Calculated properties

At the PBE+U level, CoRuCrO4 (Imma, #74) shows a magnetic moment of 0.06 μ_B/atom.

At the r2SCAN level, ScTiPd6 (P4/mmm, #123) ((001) biaxial strain, ε = -2%) shows a calculated energy band gap of 0.00 eV.

According to r2SCAN, Ga5ScN6 (Pmm2, #25) has a bulk elastic modulus of 179 GPa.

At the PBEsol level, AlMn (P4/mmm) (remark: not the ground state) shows a mean atomic volume of 12.4 Å^3/atom.

At the HSE06 level, PdSnTeSe3 (P21, #4) (under uniaxial strain of +1% in the [010] direction) shows a calculated energy band gap of 0.42 eV.

According to rVV10, Fe7Ni2 (P-3m1, #164) ((0001) biaxial strain, ε = +1.2%) has an E_strained − E_unstrained of 3.964 meV per atom and a mean in-plane stress (negative in compression) of 4.515 GPa.

According to r2SCAN, Hf3NbO8 (P-4m2, #115) ((001) plane strained biaxially by -2.25%, remaining dimensions unchanged) (remark: doubtful) has an E_strained − E_unstrained of 24.78 meV per atom.

At the HSE06 level, Fe3Si2 (R-3m, #166) shows a magnetic moment of 1.40 μ_B/atom.

According to r2SCAN, YCuS2 (C2/m, #12) has an aggregate shear-wave velocity V_S of 2.795 km/s and a Debye temperature Θ_D from the average sound velocity of 339.1 K.

At the r2SCAN level, SnGe3Se3Te (Amm2) (-1% biaxial strain in the (100) plane) shows a median photon energy hν for optical transitions of 1.858 eV, an E_strained − E_unstrained of 1.675 meV per atom and a mean in-plane stress (negative in compression) of -0.970 GPa.

According to r2SCAN, Cd3HgSTe3 (R3m, #160) has a DOS near E_F (about ±0.2 eV) of 0.361 states/eV per atom.

At the r2SCAN-L level, Pt2NbS6 (C2/m, #12) (remark: doubtful: it includes the strain energy of another functional's geometry) shows an E_form of -0.58 eV atom⁻¹.